1. SnGa2O4 (space group Ama2, no. 40), +4.5% shear strain between [001] and [100]: GFN1-xTB (tight binding) (remark: doubtful: it relaxed to a cell whose proportions differ from the given one's by over 8%) strain energy Es -13.52 meV atom⁻¹, shear component of the stress tensor 2.984 GPa
2. Ti2GeSi3 (space group P2/c), -2% biaxial strain in the (001) plane: PET-OMat-S (machine-learned potential) strain energy Es 10.16 meV atom⁻¹, avg. in-plane stress (+ = tension) -5.830 GPa
3. Ba2ScGaO4F2 (space group I4/mmm), +0.5% biaxial strain in the (110) plane: MACE-MPA-0 (machine-learned potential) strain energy Es 0.344 meV atom⁻¹, avg. in-plane stress (+ = tension) 0.767 GPa
4. LaYAl2O6 (space group I-42m), +0.8% biaxial strain in the (001) plane: PET-OMat-S (machine-learned potential) strain energy Es 1.305 meV atom⁻¹, avg. in-plane stress (+ = tension) 2.401 GPa
5. stannite Cu2ZnGeSe4 (space group I-42m), +3% biaxial strain in the (001) plane, other dimensions held: PET-OMAD-S (machine-learned potential) strain energy Es 16.10 meV atom⁻¹, avg. in-plane stress (+ = tension) 3.768 GPa
6. lithium indium oxide (space group R-3m, no. 166), -1.5% uniaxial strain along [0001]: GGA-PBEsol strain energy Es 1.210 meV atom⁻¹, uniaxial stress (+ tensile, − compressive) -2.013 GPa
7. tantalum tetratelluride (space group P4/mcc, no. 124), -3.6% biaxial strain in the (001) plane, other dimensions held: PET-MAD-S 1.6 (machine-learned potential) strain energy Es 21.98 meV atom⁻¹, avg. in-plane stress (+ = tension) -3.587 GPa
8. SnGe3Te4 (space group C2/m), -3.6% uniaxial strain along [100]: r²SCAN strain energy Es 7.625 meV atom⁻¹, uniaxial stress (+ tensile, − compressive) -2.286 GPa
9. InGaSb2 (space group P3m1, no. 156), -3.6% uniaxial strain along [11-20], other dimensions held: LDA strain energy Es 11.24 meV atom⁻¹, uniaxial stress (+ tensile, − compressive) -3.411 GPa
10. Sc2GaN3 (space group P-3m1, no. 164), -1.5% biaxial strain in the (0001) plane: GGA-PBE strain energy Es 7.832 meV atom⁻¹, avg. in-plane stress (+ = tension) -7.585 GPa
11. InGaP2 (space group P3m1, no. 156), +5.4% shear strain between [1-100] and [11-20]: RPBE strain energy Es 8.159 meV atom⁻¹, shear component of the stress tensor 1.978 GPa
12. PbCdSnTe3 (space group Cm), +1.5% uniaxial strain along [100]: GGA-PBE strain energy Es 0.572 meV atom⁻¹, uniaxial stress (+ tensile, − compressive) 0.355 GPa
13. CSi3 (space group P3m1, no. 156), -1.2% biaxial strain in the (0001) plane: MACE-MPA-0 (machine-learned potential) (remark: doubtful: it relaxed to a cell whose proportions differ from the given one's by over 8%) strain energy Es 0.698 meV atom⁻¹, avg. in-plane stress (+ = tension) -0.581 GPa
14. MnFeNi2 (space group Pmm2, no. 25), -3.6% uniaxial strain along [100], other dimensions held: MACE-MPA-0 (machine-learned potential) strain energy Es 12.71 meV atom⁻¹, uniaxial stress (+ tensile, − compressive) -10.08 GPa
15. SnCdSe2, sheet, +3% uniaxial strain along a shortest lattice vector: MACE-MPA-0+D3(BJ) (machine-learned potential) strain energy Es 3.136 meV atom⁻¹, uniaxial membrane stress (negative in compression) 0.575 N/m
16. beta-silver tetraiodomercurate, +1.2% biaxial strain in the (001) plane: GGA-PBEsol strain energy Es 0.556 meV atom⁻¹, avg. in-plane stress (+ = tension) 0.208 GPa
17. Cd2SeTe (space group R3m, no. 160), +2% biaxial strain in the (0001) plane: Stillinger-Weber (force field) strain energy Es 7.061 meV atom⁻¹, avg. in-plane stress (+ = tension) 1.806 GPa
18. alumina (space group R-3, no. 148), +1.5% shear strain between [1-100] and [0001]: GGA-PBEsol strain energy Es 0.608 meV atom⁻¹, shear component of the stress tensor 1.425 GPa
19. Ni5AuZn6 (space group Pmmm), +1% biaxial strain in the (100) plane: SevenNet-0 (machine-learned potential) (remark: doubtful: it relaxed to a cell whose proportions differ from the given one's by over 8%) strain energy Es 0.120 meV atom⁻¹, avg. in-plane stress (+ = tension) 0.126 GPa
20. Sn3SiSe8 (space group P-3m1, no. 164), -0.75% biaxial strain in the (0001) plane: PET-MAD-S 1.6+D3(BJ) (machine-learned potential) strain energy Es 1.327 meV atom⁻¹, avg. in-plane stress (+ = tension) -1.057 GPa
21. Ge3Si3N8 (space group Cc), -1.5% biaxial strain in the (100) plane: GGA-PBEsol strain energy Es 6.554 meV atom⁻¹, avg. in-plane stress (+ = tension) -6.002 GPa
22. Ba3Y2S6 (space group I4/mmm, no. 139), +3.38% shear strain between [100] and [001]: GGA-PBE strain energy Es 1.172 meV atom⁻¹, shear component of the stress tensor 0.370 GPa
23. Ba3HfTi2O9 (space group Cm, no. 8), -2.25% biaxial strain in the (001) plane, other dimensions held: MACE-MPA-0 (machine-learned potential) strain energy Es 13.77 meV atom⁻¹, avg. in-plane stress (+ = tension) -7.509 GPa
24. Sr2CuSbO6 (space group Fm-3m), +2% uniaxial strain along [001], other dimensions held: MACE-MPA-0 (machine-learned potential) strain energy Es 2.457 meV atom⁻¹, uniaxial stress (+ tensile, − compressive) 2.861 GPa
25. CrW2CN2 (space group Amm2), +1% uniaxial strain along [100], other dimensions held: PET-OMat-S (machine-learned potential) strain energy Es 2.431 meV atom⁻¹, uniaxial stress (+ tensile, − compressive) 7.903 GPa
26. Co3NiSiGe (space group Pm), +4.5% biaxial strain in the (010) plane, other dimensions held: PET-OMat-S (machine-learned potential) strain energy Es 50.93 meV atom⁻¹, avg. in-plane stress (+ = tension) 14.44 GPa
27. AlB2-type yttrium diboride, -1% biaxial strain in the (0001) plane: PET-MAD-S 1.6 (machine-learned potential) strain energy Es 2.630 meV atom⁻¹, avg. in-plane stress (+ = tension) -3.475 GPa
28. Tl (space group P63/mmc), +1% biaxial strain in the (0001) plane: GGA-PBE (remark: doubtful) strain energy Es 0.712 meV atom⁻¹
29. Al3As2Sb (space group P3m1), -0.75% uniaxial strain along [0001]: GGA-PBEsol strain energy Es 0.511 meV atom⁻¹, uniaxial stress (+ tensile, − compressive) -0.839 GPa
30. TiSnS4, sheet, -1.5% biaxial strain in its plane: MACE-MPA-0 (machine-learned potential) strain energy Es 4.375 meV atom⁻¹, mean normal membrane stress (tension positive) -1.294 N/m
31. GeHf2O6 (space group C222, no. 21), +2% biaxial strain in the (100) plane, other dimensions held: GGA-PBE strain energy Es 8.982 meV atom⁻¹, avg. in-plane stress (+ = tension) 3.269 GPa
32. Al2AsSb (space group R3m, no. 160), -0.8% biaxial strain in the (0001) plane: r²SCAN (remark: doubtful: it includes the strain energy of another functional's geometry) strain energy Es -1.765 meV atom⁻¹